{"formula": "LiBeZrAu intermetallic", "sg": "F-43m", "xc": "WC+SOC", "remark": "doubtful", "harmonic average of the effective mass of holes over crystal directions [m_0]": 0.439}
{"formula": "SnMg3SeTe3", "sg": "Pmm2", "xc": "r2SCAN+rVV10", "harmonic average of the effective mass of holes over crystal directions [m_0]": 0.717}
{"formula": "yttrium silver sulfide (YAgS2)", "sg": "P-3m1", "xc": "EV93", "harmonic average of the effective mass of holes over crystal directions [m_0]": 0.474}
{"formula": "Hg2Zn2Se3Te", "sg": "Pm", "xc": "mBJ", "harmonic average of the effective mass of holes over crystal directions [m_0]": 0.276}
{"formula": "BaSrMgB2O6", "sg": "Cm", "xc": "r2SCAN meta-GGA", "remark": "doubtful", "harmonic average of the effective mass of holes over crystal directions [m_0]": 1.407}
{"formula": "RbSrBi intermetallic", "sg": "P4/nmm", "xc": "WC", "remark": "doubtful", "harmonic average of the effective mass of holes over crystal directions [m_0]": 1.007}
{"formula": "potassium barium oxide (K2BaO2)", "sg": "P-3m1", "xc": "DFT-LDA", "remark": "doubtful", "harmonic average of the effective mass of holes over crystal directions [m_0]": 4.836}
{"formula": "Ag4Sn2Se3STe2", "sg": "P1", "xc": "r2SCAN meta-GGA", "harmonic average of the effective mass of holes over crystal directions [m_0]": 0.170, "highest Gamma-point phonon wavenumber of the calculated cell [cm^-1]": 336.0, "ΔH_mix relative to Ag2SnSe2Te (Cmc21) and Ag2SnS2Te (Cmc21) [meV/atom]": -0.166}
{"formula": "InAsO4", "sg": "I41/a", "xc": "WC", "remark": "doubtful", "harmonic average of the effective mass of holes over crystal directions [m_0]": 7.725}
{"formula": "Be2HgZnS4", "sg": "R3m", "xc": "r2SCAN meta-GGA", "harmonic average of the effective mass of holes over crystal directions [m_0]": 0.678}
{"formula": "ordered In0.2Al0.8P0.4As0.6", "sg": "R3m", "xc": "DFT (PBEsol)", "harmonic average of the effective mass of holes over crystal directions [m_0]": 0.256, "G_Hill [GPa]": 38.42, "modulus of elasticity (Hill average) [GPa]": 98.16, "c11 [GPa]": 131.7, "c12 [GPa]": 47.45}
{"formula": "Cs2ThPbSeS3", "sg": "Pm", "xc": "SG4", "remark": "doubtful", "harmonic average of the effective mass of holes over crystal directions [m_0]": 0.541}
{"formula": "MgAgAsO4", "sg": "Cmcm", "xc": "DFT-LDA", "remark": "doubtful", "harmonic average of the effective mass of holes over crystal directions [m_0]": 2.446}
{"formula": "sodium lutetium telluride (NaLuTe2)", "sg": "R-3m", "xc": "DFT (PBEsol)", "harmonic average of the effective mass of holes over crystal directions [m_0]": 0.280, "G_Hill [GPa]": 20.72, "modulus of elasticity (Hill average) [GPa]": 51.52, "c11 [GPa]": 71.16, "c12 [GPa]": 18.61}
{"formula": "barium calcium gold phosphide (BaCaAuP)", "sg": "F-43m", "xc": "r2SCAN meta-GGA", "harmonic average of the effective mass of holes over crystal directions [m_0]": 0.280}
{"formula": "Ga6PAs5", "sg": "C222", "xc": "DFT-LDA", "harmonic average of the effective mass of holes over crystal directions [m_0]": 0.091}